Simulation summary

Si1 Ti1 (Pnma, #62), Si vacancy hopping, self-diffusion, cell setting with b < c < a
functional: RPBE on r2SCAN geometries
remark: not checked against measurements; activation energies built on it missed their lab check
barrier to long-range 3D migration: 2.64 eV

amorphous silicon oxycarbide with 9% C and without H, containing one interstitial Y atom, q = +3, midgap Fermi level, mean over the most stable site in each supercell
functional: HSE06 on r2SCAN geometries
remark: not checked against measurements; the glass is a bond-switching model
solution energy relative to an isolated Y atom: -4.35 eV

clean W(110), band of the bend of NH bonded to C and two W (mixed with the bend of CH bonded to two C and W; the lower in wavenumber of 2 such; 2 modes per cell) at the reacting site after the step aniline → NHPh* + H* (aniline dissociates at a bond to H), in-plane cell area of 1.1 nm²
functional: r2SCAN+rVV10
remark: the product may have lower forms
proportion of the band due to the named motion: 45 %

SiH<sub>2</sub>Cl<sub>2</sub>(ads) → SiH<sub>2</sub>Cl(ads) + Cl(ads) on iPr-amd-precovered (1.3 nm⁻²) Ni/Si-terminated NiSi(111), 1.54 nm² cell, iPr-amd: N,N'-diisopropylacetamidinate
functional: harmonic transition-state theory on RPBE//rev-vdW-DF2
log10 of the reverse rate coefficient in s⁻¹ per surface site at 300 °C, for unit coverages of the reacting species: -2.4
log10(s<sub>r</sub>) at 300 °C, with s<sub>r</sub> the reactive sticking coefficient without blocking by the layer: -15.0

gas-phase dissociation SeCl(OtBu)⁺ → Se(OtBu)⁺ + Cl
functional: ωB97M-V//ωB97X-D3(BJ)
remark: not checked against measurements; the ion is at best metastable
D(0 K): 2.47 eV

a-SiO<sub>2</sub> surface at a coverage of 4.1 OH/nm², band of the umbrella of CH3 bonded to N (2 modes per cell) at the reacting site before the step O-H* + (O)2Hf(C5H5)(NMe2)* → (O)3Hf(C5H5)* + HNMe2 (earlier: HfCp(NMe2)3 binds at O-H and loses NMe2 as HNMe2, then the grafted group loses NMe2 as HNMe2 to another O-H), in-plane cell area of 1.5 nm²
functional: rev-vdW-DF2
remark: such values missed their lab check in r2SCAN+rVV10; one small patch, and a learned potential made the glass
harmonic freq. (intensity-weighted avg.): 1404 cm^-1

H/Si(110) at a coverage of one H on every top-layer Si atom, etch step I2(g) → I (on the site's neighbour I) + I (on the site's neighbour Si), with the surface's Si-Si (the named bond) parted (the first reaction of I2 near the Si-Si chain bond of (*Si)(*SiH)SiI2; once the site has reacted with 1 HI), simulation cell of 1.25 nm²
functional: r2SCAN+rVV10
remark: not checked against measurements
binding energy of the reactant to the surface (negative if bound): -0.62 eV
energy of reaction (infinitely separated reactants to product): -0.01 eV

normal spinel MgAl<sub>2</sub>O<sub>4</sub>, substitutional Mn on the Al site
functional: r2SCAN meta-GGA
number of singly occupied orbitals in the +1 charge state: 3
number of singly occupied orbitals in the 0 charge state: 4
number of singly occupied orbitals in the -1 charge state: 5
μ_Mn in the PAW sphere at defect charge state q = +1: 2.90 Bohr magnetons
μ_Mn in the PAW sphere at defect charge state q = 0: 3.69 Bohr magnetons
μ_Mn in the PAW sphere at defect charge state q = -1: 4.48 Bohr magnetons